Calculated properties

When Al4Sb3P in P-43m is calculated with r2SCAN+D4 (remark: doubtful: it includes the strain energy of another functional's geometry), the energy of mixing from AlP and AlSb in the F-43m structure is 51.84 meV/atom.